Compound; Theory; Remark; Result
a single Ag adatom at a B step (with a triangular microfacet) of Au(111); transition-state theory on PBEsol with r²SCAN+rVV10's prefactor; "the same calculation in r2SCAN+rVV10 missed its lab check on barriers; only a scale, as the barrier is under 3 kT"; "single-path rate of terrace migration by hopping at 100 °C 9.7e+10 s⁻¹; single-path rate of terrace migration by hopping at 250 °C 2e+11 s⁻¹; single-path rate of terrace migration by hopping at 400 °C 3.1e+11 s⁻¹"
a single Zn adatom at a B step (with a triangular microfacet) of Ir(111); transition-state theory on r²SCAN+rVV10; "this method missed its lab check on barriers; the program warned about an electronic state"; "single-path rate of terrace migration by hopping at 25 °C 3.9e+09 s⁻¹; single-path rate of terrace migration by hopping at 100 °C 1.4e+10 s⁻¹; single-path rate of terrace migration by hopping at 250 °C 5.9e+10 s⁻¹"
isolated W adatom at a close-packed step edge of V(110); transition-state theory on RPBE with PBEsol's prefactor; "the same calculation in r2SCAN+rVV10 missed its lab check on barriers; the adatom is metastable, as it's lower once it enters or rearranges the surface"; "single-path rate of terrace migration by hopping at 25 °C 6.6e+06 s⁻¹; single-path rate of terrace migration by hopping at 100 °C 8e+07 s⁻¹; single-path rate of terrace migration by hopping at 250 °C 1.4e+09 s⁻¹; single-path rate of terrace migration by hopping at 400 °C 6.7e+09 s⁻¹"